DFT results

At the r2SCAN+rVV10 level, wurtzite AlN alloyed with Sc at 41.7% of the cation sites (zero stress, one Al28Sc20N48 special quasirandom structure (SQS)) (remark: this method missed its lab check) shows an optical permittivity perpendicular to c of 5.14 and an optical permittivity along c of 5.41. According to r2SCAN+rVV10, wurtzite AlN alloyed with Sc at 8.33% of the cation sites ((0001) film, εxx = εyy = 0%, single SQS cell (Al44Sc4N48)) (remark: this method missed its lab check) has an optical permittivity perpendicular to c of 4.39 and an optical permittivity along c of 4.60. At the DFT (PBEsol) level, wurtzite-structure GaN containing 4.17 at.% strontium and 4.17 at.% silicon relative to total cations (zero stress, one Ga44Sr2Si2N48 special quasirandom structure (SQS)) (remark: the same calculation in r2SCAN+rVV10 missed its lab check) shows an optical permittivity perpendicular to c of 5.92 and an optical permittivity along c of 6.10. At the DFT (r2SCAN) level, wurtzite-structure AlN containing 8.33 at.% zinc and 8.33 at.% zirconium relative to total cations ((0001) film, εxx = εyy = +3%, single SQS cell (Al40Zn4Zr4N48)) (remark: the same calculation in r2SCAN+rVV10 missed its lab check) shows an optical permittivity perpendicular to c of 4.75 and an optical permittivity along c of 4.99. According to DFT-LDA, wurtzite Al0.67Sc0.33N alloyed with B at 16.7% of the cation sites ((0001) film, εxx = εyy = +3%, single SQS cell (Al24Sc16B8N48)) (remark: the same calculation in r2SCAN+rVV10 missed its lab check) has an optical permittivity perpendicular to c of 5.80 and an optical permittivity along c of 6.11. According to DFT (PBEsol), wurtzite GaN alloyed with Sc at 50% of the cation sites ((0001) film, εxx = εyy = +3%, single SQS cell (Ga24Sc24N48)) (remark: the same calculation in r2SCAN+rVV10 missed its lab check) has an optical permittivity perpendicular to c of 6.65 and an optical permittivity along c of 7.12. At the r2SCAN+rVV10 level, wurtzite GaN alloyed with Sc at 45.8% of the cation sites (zero stress, one Ga26Sc22N48 special quasirandom structure (SQS)) (remark: this method missed its lab check) shows an optical permittivity perpendicular to c of 5.85 and an optical permittivity along c of 6.05. According to DFT (r2SCAN), wurtzite AlN with Ca on 16.7% of the cation sites and Zr on 16.7% of the cation sites ((0001) film at +3% biaxial strain, one quasi-random Al32Ca8Zr8N48 cell) (remark: the same calculation in r2SCAN+rVV10 missed its lab check) has an optical permittivity perpendicular to c of 5.14 and an optical permittivity along c of 5.30. At the r2SCAN+rVV10 level, cation-deficient wurtzite GaN with 2.08% of cation sites vacant to compensate O on 6.25% of anion sites (variable-cell relaxation to zero stress, Ga47N45O3 supercell) (remark: this method missed its lab check) shows an optical permittivity perpendicular to c of 5.25 and an optical permittivity along c of 5.39. At the r2SCAN+rVV10 level, wurtzite AlN co-doped with 12.5% Mg and 12.5% Hf on the cation sublattice, with the dopants filling adjacent basal planes one after another (variable-cell relaxation to zero stress, Al36Mg6Hf6N48 supercell) (remark: this method missed its lab check) shows an optical permittivity perpendicular to c of 4.71 and an optical permittivity along c of 4.77. At the DFT (PBEsol) level, wurtzite ZnO alloyed with Mg at 16.7% of the cation sites ((0001) film, εxx = εyy = -3%, single SQS cell (Zn40Mg8O48)) (remark: the same calculation in r2SCAN+rVV10 missed its lab check) shows an optical permittivity perpendicular to c of 4.53 and an optical permittivity along c of 4.73. According to DFT (r2SCAN), w-AlN with 6.25% Hf and 2.08% compensating vacancies on the cation sublattice ((0001) film, εxx = εyy = 0%, single SQS cell (Al44Hf3N48)) (remark: the same calculation in r2SCAN+rVV10 missed its lab check) has an optical permittivity perpendicular to c of 4.38 and an optical permittivity along c of 4.58. At the hybrid DFT (HSE06) level, wurtzite Al0.75Sc0.25N with Be on 12.5% of the cation sites and compensating vacancies on 4.17% of the N sites (stress-free, one quasi-random Al30Sc12Be6N46 cell) (remark: the same calculation in r2SCAN+rVV10 missed its lab check) shows an optical permittivity perpendicular to c of 4.60 and an optical permittivity along c of 4.79. According to DFT (r2SCAN), wurtzite Al0.75Sc0.25N with Ga on 33.3% of the cation sites (stress-free, one quasi-random Al20Ga16Sc12N48 cell) (remark: the same calculation in r2SCAN+rVV10 missed its lab check) has an optical permittivity perpendicular to c of 5.15 and an optical permittivity along c of 5.33. At the DFT (r2SCAN) level, wz-Zn0.67Mg0.33O alloyed with Se at an anion fraction of 2.08% (zero stress, one Zn32Mg16O47Se special quasirandom structure (SQS)) (remark: the same calculation in r2SCAN+rVV10 missed its lab check) shows an optical permittivity perpendicular to c of 3.72 and an optical permittivity along c of 3.79. At the DFT (r2SCAN) level, wurtzite-structure GaN containing 8.33 at.% calcium and 8.33 at.% titanium relative to total cations ((0001) film, εxx = εyy = -2%, single SQS cell (Ga40Ca4Ti4N48)) (remark: the same calculation in r2SCAN+rVV10 missed its lab check) shows an optical permittivity perpendicular to c of 5.65 and an optical permittivity along c of 6.01.